Calculated properties

crystal, space group, method, cell volume per atom [A^3/atom]
ordered Sn0.125Si0.875, Fmm2, GFN1-xTB (tight binding), 22.9